First-principles data

[DFT (PBEsol)] Zr2Ti2N3 (C2/m), (001) surface, 5.1 Å film: density of states within about 0.2 eV of the Fermi level = 0.926 states/eV per atom
[DFT (PBEsol)] HfZrBiSb (hafnium zirconium bismuth antimonide), (11-20) film, roughly 10 Å in thickness, outermost Bi sites occupied by Sn: density of states within about 0.2 eV of the Fermi level = 0.707 states/eV per atom
[DFT (PBEsol)] Ti-Co compound Ti3Co (Imm2): density of states within about 0.2 eV of the Fermi level = 1.157 states/eV per atom, mean Fermi velocity = 1.780 10⁵ m/s, shear modulus (Hill average) = 33.06 GPa, Young's modulus (Hill average) = 91.47 GPa, Poisson's ratio (Hill average) = 0.383, longitudinal speed of sound in a polycrystal = 5.554 km/s
[DFT (PBEsol)] Y5SiSe4 (I4/m), (100) slab, film 4.5 angstroms in thickness: density of states within about 0.2 eV of the Fermi level = 0.527 states/eV per atom
[DFT (PBEsol)] Sc-Pt-In compound ScPtIn2 (I4/mmm), (100) slab, film 9.0 angstroms in thickness (remark: doubtful): density of states within about 0.2 eV of the Fermi level = 0.543 states/eV per atom
[DFT (r2SCAN)] Y-Fe-Ga compound Y8FeGa2 (C2/m), (110) slab, film 9.5 angstroms in thickness: density of states within about 0.2 eV of the Fermi level = 1.108 states/eV per atom
[BEEF-vdW] SrAu6Si (strontium gold silicide) (R-3m): density of states within about 0.2 eV of the Fermi level = 0.335 states/eV per atom
[DFT (r2SCAN)] ZrVGe (zirconium vanadium germanide) (I4/mmm), (001) slab, film 21.6 angstroms in thickness: density of states within about 0.2 eV of the Fermi level = 0.537 states/eV per atom